Computed values

- In<sub>5</sub>GaN<sub>4</sub>As<sub>2</sub> [#8], neutral indium monovacancy (site 2 of 5), supercell size: 24 atoms: r²SCAN average outward relaxation of the first-neighbor shell around the defect 0.053 Å, maximum atomic displacement in the host lattice 1.368 Å
- AlB<sub>2</sub> [#191], lithium dopant on an aluminum site, on 1 of 24 sublattice sites: optB88-vdW N(E) within ~0.4 eV of E<sub>F</sub> 0.115 states/eV per atom
- tetragonal CeC<sub>2</sub>(110) [#139], 15.7 Å thick film: r2SCAN+D4 specific surface energy 0.94 J m-2
- Nb<sub>3</sub>B<sub>4</sub>(100) [#71], 4.7 Å thick film: r²SCAN N(E) within ~0.2 eV of E<sub>F</sub> 0.416 states/eV per atom
- RbMg<sub>3</sub>CdP<sub>3</sub> [#25]: PBEsol mean atomic volume 23.9 A^3/atom
- La<sub>4</sub>YAu<sub>5</sub> [#123]: PBEsol N(E) within ~0.2 eV of E<sub>F</sub> 0.888 states/eV per atom
- Li<sub>2</sub>ScMnS<sub>4</sub> [#10], neutral sulfur monovacancy (next to 3 Li, 2 Mn and 1 Sc), supercell size: 32 atoms: r²SCAN N(E) within ~0.4 eV of E<sub>F</sub> 0.120 states/eV per atom, spin polarization around the Fermi energy 99.97 %, net spin magnetic moment per cell 18 μ_B, maximum site-projected spin moment 4.402 μ_B
- KPF6 [R-3], (11-20) surface, 7.3 Å film: r²SCAN specific surface energy 0.12 J m-2
- SnHf2MoS8 [C2/m], neutral Hf vacancy, 24-atom cell: PBEsol N(E) within ~0.4 eV of E<sub>F</sub> 0.398 states/eV per atom
- UCaLiF₈ [I-4], molybdenum atom occupying a uranium lattice site (Mo_{U}), 1/4 substitution: PBEsol net spin magnetic moment per cell 4 μ_B, maximum site-projected spin moment 0.857 μ_B
- Ta<sub>4</sub>W<sub>3</sub> [#8]: PBEsol Debye temperature derived from elastic moduli 286.1 K
- Cu<sub>5</sub>Co<sub>2</sub>PtNi<sub>6</sub> [#8]: PET-OMat-S (machine-learned potential) arithmetic mean of the Voigt and Reuss shear moduli 65.39 GPa, Young's modulus (Voigt–Reuss–Hill average) 174.9 GPa, maximum zone-centre phonon frequency ω<sub>max</sub> of the modelled cell 276.3 cm-1, polycrystalline Poisson's ratio ν (Hill average) 0.337, polycrystalline P-wave velocity 5.141 km s⁻¹, polycrystalline shear wave velocity 2.548 km s⁻¹
- NaAlI4 [I-4], Si substituting for Al, 1 in 8: r²SCAN net spin magnetic moment per cell 1 μ_B, maximum site-projected spin moment 0.257 μ_B
- BaGe3Se4 [Pm], neutral Se vacancy (site 2 of 4), 32-atom cell, from the pure elements: optB88-vdW (remark: doubtful: it includes the strain energy of another functional's geometry) E<sub>f</sub> 2.63 eV
- Si<sub>5</sub>C [#164], neutral carbon monovacancy, supercell size: 36 atoms: r²SCAN average outward relaxation of the first-neighbor shell around the defect -0.174 Å, maximum atomic displacement in the host lattice 1.165 Å
- Ru<sub>3</sub>Ir<sub>2</sub>Cu<sub>2</sub>Al<sub>3</sub> [#2], neutral ruthenium antisite on the iridium site, 30-atom host supercell, chemical potentials taken from the elemental phases: r2SCAN+SOC (remark: doubtful: it includes the strain energy of another functional's geometry) E<sub>f</sub> 0.63 eV
- CsLiTiF<sub>6</sub>(11-20) [#149], 5.3 Å thick film: MS-B86bl (remark: doubtful: it includes the strain energy of another functional's geometry) specific surface energy 0.11 J m-2
- GeSeO [#144]: HSE06 energy relative to the composition-weighted average of GeO<sub>2</sub> and GeSe<sub>2</sub> in their P3121 forms 91.10 meV/atom
- CsClF2 [C2/m], Br substituting for Cl, 1 in 8: WC (remark: doubtful: it includes the strain energy of another functional's geometry) ΔE<sub>sub</sub> -0.37 eV
- NbV<sub>2</sub>(10-10) [#194], 4.4 Å thick film: HSE12s N(E) within ~0.2 eV of E<sub>F</sub> 1.074 states/eV per atom
- Y<sub>6</sub>Rh<sub>5</sub>Pd [#65]: PBEsol N(E) within ~0.4 eV of E<sub>F</sub> 0.496 states/eV per atom
- Ac<sub>2</sub>SiBr<sub>2</sub>, neutral bromine monovacancy in a sheet, supercell size: 35 atoms: HISS maximum site-projected spin moment 0.042 μ_B
- Mg<sub>2</sub>Cr<sub>3</sub>GaS<sub>8</sub> [#166], neutral magnesium monovacancy, 28-atom host supercell, chemical potentials taken from the elemental phases: SOGGA (remark: not the ground state; doubtful: it includes the strain energy of another functional's geometry) E<sub>f</sub> 3.84 eV
- TaRh(100) [#51], 20.4 Å thick film: PBEsol+SOC work function Φ 4.54 eV
- Sr<sub>2</sub>Au<sub>3</sub>Bi [#69], neutral strontium monovacancy (13-fold site), supercell size: 36 atoms: HSE06 N(E) within ~0.4 eV of E<sub>F</sub> 0.195 states/eV per atom
- B2 CoAl [Pm-3m], Ir substituting for Al, 1 in 16: LDA N(E) within ~0.4 eV of E<sub>F</sub> 0.692 states/eV per atom
- Pu<sub>2</sub>Pt<sub>2</sub>In [#127]: OFR2 (remark: not the ground state) N(E) within ~0.2 eV of E<sub>F</sub> 2.032 states/eV per atom, spin polarization around the Fermi energy 70.46 %, maximum site-projected spin moment 4.920 μ_B
- V<sub>3</sub>Fe [#223], manganese dopant on an iron site, on 1 of 8 sublattice sites: r²SCAN N(E) within ~0.4 eV of E<sub>F</sub> 0.804 states/eV per atom
- RhCo<sub>4</sub>(0001) [#166], 10.1 Å thick film: PBEsol mean distance to the closest neighbouring atom 2.412 Å, extent of the slab's atomic coordinates along the surface normal 8.065 Å, minimum distance between any two atoms 2.382 Å
- Au<sub>2</sub>Ga<sub>5</sub>, (001)-oriented film, slab thickness of about 10 Å, indexed in the ordered cell, Au atoms nearest the surface replaced with Cu: PBEsol mean distance to the closest neighbouring atom 2.521 Å, vertical height h between the lowest and highest atoms 7.814 Å, distance from a substituent to the closest unsubstituted atom of the slab 2.395 Å
- Cd<sub>2</sub>Hg<sub>2</sub>S<sub>2</sub>SeTe [#38]: r²SCAN crystal density 6.431 g/cm3, mean distance to the closest neighbouring atom 2.619 Å, a 4.350 Å, b lattice parameter 8.708 Å, lattice parameter c 12.22 Å, Cd–neighbour distance averaged over the 4 closest atoms 2.651 Å
- Al4AsSb3 [P3m1]: PBEsol+D3(BJ) (remark: doubtful: the gap is so narrow that the bands may be inverted) harmonic average of the effective mass of holes over crystal directions 0.209 m_e